{"formula": "NiZn", "case": "(110) film, around 12 angstroms thick, outermost zinc swapped out for manganese", "xc": "DFT-LDA", "spin polarization around the Fermi energy [%]": -15.64, "largest local spin magnetic moment μ_spin [Bohr magnetons]": 3.699}
{"formula": "MgTiAgTl", "case": "(110) film, about 10 Å thick, with In for the outermost Tl", "xc": "GGA-PBE", "spin polarization around the Fermi energy [%]": 23.86, "largest local spin magnetic moment μ_spin [Bohr magnetons]": 0.844}
{"formula": "orthorhombic SrEuSi2Ge2", "sg": "#44", "xc": "GGA-PBEsol", "spin polarization around the Fermi energy [%]": 74.59, "largest local spin magnetic moment μ_spin [Bohr magnetons]": 6.496, "enthalpy of mixing ΔH_mix from the I-4m2 end members SrEuGe4 and SrEuSi4 [meV per atom]": 16.43}
{"formula": "cubic NiAg", "sg": "#221", "case": "(110) surface plane, 12.7-Å-thick slab", "xc": "GGA-PBEsol", "remark": "doubtful", "spin polarization around the Fermi energy [%]": -69.77}
{"formula": "Heusler FeCo2Ge", "sg": "#225", "case": "(110) surface plane, 4.0-Å-thick slab", "xc": "GGA-PBEsol", "spin polarization around the Fermi energy [%]": -41.70, "largest local spin magnetic moment μ_spin [Bohr magnetons]": 2.848}
{"formula": "tetragonal Ba2Mn3As2O2", "sg": "#119", "case": "germanium-on-arsenic substitution, 1 out of 8", "xc": "GGA-PBEsol", "remark": "doubtful: the average over energy may be far from the value at the Fermi level itself, and can even change the other way", "spin polarization around the Fermi energy [%]": -14.06}
{"formula": "tetragonal CoAgAl2", "sg": "#99", "case": "(110) surface plane, 9.0-Å-thick slab", "xc": "GGA-PBEsol", "remark": "doubtful", "spin polarization around the Fermi energy [%]": -26.41}
{"formula": "corundum vanadium sesquioxide", "sg": "#167", "case": "(0001) surface plane, 9.5-Å-thick slab", "xc": "r²SCAN+D3(BJ)-ATM", "remark": "doubtful: the result may owe much to the strain of another method's geometry", "spin polarization around the Fermi energy [%]": 81.58, "largest local spin magnetic moment μ_spin [Bohr magnetons]": 1.416}
{"formula": "L10 iron platinum", "case": "(110) surface plane, 11.4-Å-thick slab", "xc": "WC", "remark": "doubtful", "spin polarization around the Fermi energy [%]": -43.82}
{"formula": "Fe3Si", "sg": "Fm-3m", "case": "Ge substituting for Si, 1 in 8", "xc": "DFT-LDA", "remark": "doubtful: the average over energy may be far from the value at the Fermi level itself, and can even change the other way", "spin polarization around the Fermi energy [%]": 24.00}
{"formula": "tetragonal Fe2Co3Ni3", "sg": "#115", "case": "aluminum-on-cobalt substitution (next to 2 Co, 4 Fe and 6 Ni), 1 out of 12", "xc": "GGA-PBEsol", "remark": "doubtful: the average over energy may be far from the value at the Fermi level itself, and can even change the other way", "spin polarization around the Fermi energy [%]": -41.19}
{"formula": "Fe", "case": "(001) film, about 8 Å thick, with Co for the outermost Fe", "xc": "GGA-PBEsol", "spin polarization around the Fermi energy [%]": -57.63, "largest local spin magnetic moment μ_spin [Bohr magnetons]": 2.406}